Calculated properties

Formula, Space group, Case, Method, Remark, Result
monoclinic Hf2TiGeO8, #10, "neutral F interstitial, 24-atom cell, from the pure elements", WC, doubtful: it includes the strain energy of another functional's geometry, ΔE_f 0.8 eV
NbAu2, I4/mmm, "(001) surface, 6.0 Å film", HISS, doubtful: it includes the strain energy of another functional's geometry, surface energy γ 1.2 J m-2
HfZrBi, Pnma, "(010) surface, 7.8 Å film", HISS+SOC, -, calculated band gap 0.0 eV
tetragonal Ca2AgGa6Sn, #115, "neutral Sn on the Ga site (site 3 of 4), 30-atom cell", DFT-PBEsol, -, "near-Fermi-level density of states (DOS, window half-width ≈ 0.4 eV) 0.280 states/eV per atom"
orthorhombic TlI3, #62, -, HSE12s, -, calculated band gap 2.6 eV
Ba3Sc2O7, I4/mmm, "neutral Ba vacancy (12-fold site), 24-atom cell", DFT (LDA), -, "near-Fermi-level density of states (DOS, window half-width ≈ 0.4 eV) 1.145 states/eV per atom"
ZrPdGe, Pnma, "(010) surface, 7.9 Å film", DFT-PBEsol, -, surface energy γ 2.3 J m-2
orthorhombic Pd5Sn2 (110) surface, #72, 11.5 Å film, DFT-r2SCAN, -, surface energy γ 1.1 J m-2
triclinic Ti2PdS6, #2, "nanosheet, 1 layer", MS-B86bl, -, electron affinity 5.1 eV
Ca2WO5, C2, -, vdW-DF2, -, calculated width of the largest electronic gap close to E_F 3.575 eV; calculated gap between the highest occupied and lowest unoccupied levels 3.575 eV
monoclinic La2Ni2Ga (010) surface, #15, 5.5 Å film, MACE-MPA-0 (machine-learned potential), -, surface energy γ 0.8 J m-2
hexagonal HfCuSn, #186, "Ti incorporated on the Hf sublattice, 1 in 12", DFT-r2SCAN, -, "unit cell dimension a 4.438 Å; c 6.416 Å; ⟨d_NN⟩ (dopant site, 14-fold coordination) 3.045 Å; relative change in mean atomic volume -0.602 %"
FeNiTe, P-3m1, "sheet, 2 layers", PBEsol+DMFT, -, maximum long-time d-shell magnetic moment in the paramagnetic phase 2.374 Bohr magnetons; instantaneous d-shell moment (maximum over sites) 2.641 Bohr magnetons
Heusler FeCo2Ge, -, "Pt incorporated on the Co sublattice, 1 in 16", DFT-PBEsol, doubtful, spin polarisation in the vicinity of the Fermi level -66.62 %
SrRh2As2, I4/mmm, "Pb substituting for As, 1 in 10", HSE12s, -, "near-Fermi-level density of states (DOS, window half-width ≈ 0.4 eV) 0.400 states/eV per atom"
HfTi4N5, Immm, "(010) surface, 6.4 Å film", DFT-PBEsol, -, workfunction 2.8 eV